DFT results

Task: estimate the GGA-PBE result for a neutral F vacancy (site 1 of 2) in Li2TiF6 (space group P42/mnm) (36-atom cell).
Answer: total magnetization of the cell 1 μB and max. atomic spin moment ms 0.378 μB

Task: estimate the GGA-PBEsol result for As incorporated on the Se sublattice (site 2 of 6) in Cd2MgSe3 (space group P3m1) (1 out of 18) (remark: doubtful: the moment doesn't fit the electron count, so bands are partly filled on this k-mesh).
Answer: total magnetization of the cell 0.555 μB and max. atomic spin moment ms 0.098 μB